r2SCAN on HSE06 geometries run on rutile GeO2 [P42/mnm], N on O's site, charge 0, spin 1/2, about C2v symmetry, nucleus: O with 3 Ge at 1.88 to 1.90 Å, 2.47 Å from the atom with the most spin finished: nuclear quadrupole coupling constant of ¹⁷O = 7.41 MHz, spin density integrated over the atom's Voronoi cell = 0.002 electrons
r2SCAN on HSE06 geometries run on monoclinic hafnium dioxide [#14], oxygen–oxygen complex (O_i–O_i), charge -1, spin 1/2, about C1 symmetry, nucleus: O with 3 Hf at 2.03 to 2.11 Å and 1 O at 2.27 Å, 2.27 Å from the atom with the most spin (remark: this charge is never the stable one) finished: nuclear quadrupole coupling constant of ¹⁷O = 2.02 MHz, spin density integrated over the atom's Voronoi cell = 0.029 electrons
r2SCAN on HSE06 geometries run on monoclinic indium gallium zinc oxide [#10], cobalt-on-gallium substitution, Ga and Zn ordered in rows, charge 0, spin 2, about Cs symmetry, nucleus: O with 1 Co at 1.91 Å, 2 Zn at 1.98 Å and 1 Ga at 2.10 Å, 1.91 Å from the atom with the most spin finished: nuclear quadrupole coupling constant of ¹⁷O = 2.49 MHz, spin density integrated over the atom's Voronoi cell = 0.177 electrons
HSE06 hybrid DFT run on wurtzite zinc(II) oxide [#186], copper–vacancy complex (Cu_Zn–V_Zn), charge -2, spin 1/2, about Cs symmetry, nucleus: O with 4 Zn at 1.96 to 1.99 Å, 4.87 Å from the atom with the most spin, mean of 2 alike (remark: the sign means little, as η is near 1) finished: nuclear quadrupole coupling constant of ¹⁷O = -0.30 MHz, EFG asymmetry (V_xx − V_yy)/V_zz = 0.92
PBEsol on HSE06 geometries run on sapphire (aluminium oxide), magnesium-on-aluminum substitution, charge +1, spin 1, about C1 symmetry, nucleus: O with 3 Al at 1.84 to 1.92 Å and 1 Mg at 1.96 Å, 4.25 Å from the atom with the most spin (remark: the sign means little, as η is near 1) finished: nuclear quadrupole coupling constant of ¹⁷O = 1.54 MHz
r2SCAN on HSE06 geometries run on low quartz (silicon dioxide), zirconium-on-silicon substitution, charge -1, spin 1/2, about C2 symmetry, nucleus: O with 2 Si at 1.60 to 1.63 Å, 3.56 Å from the atom with the most spin, mean of 2 alike (remark: a lower, rearranged state exists) finished: nuclear quadrupole coupling constant of ¹⁷O = -5.25 MHz, spin density integrated over the atom's Voronoi cell = 0.027 electrons
r2SCAN on HSE06 geometries run on rutile (titania), iron-on-titanium substitution, charge -2, spin 2, about D2h symmetry, nucleus: O with 2 Ti at 1.86 Å and 1 Fe at 2.10 Å, 2.1 Å from the atom with the most spin, mean of 4 alike finished: nuclear quadrupole coupling constant of ¹⁷O = 1.11 MHz, spin density integrated over the atom's Voronoi cell = 0.044 electrons
r2SCAN on HSE06 geometries run on zircon-type hafnium orthosilicate, vacancy–hydrogen complex (V_O–H_i), charge 0, spin 1/2, about Cs symmetry, nucleus: O with 1 Si at 1.62 Å and 2 Hf at 2.10 to 2.25 Å, 5.74 Å from the atom with the most spin (remark: this charge is never the stable one) finished: nuclear quadrupole coupling constant of ¹⁷O = -2.79 MHz, spin density integrated over the atom's Voronoi cell = 0.012 electrons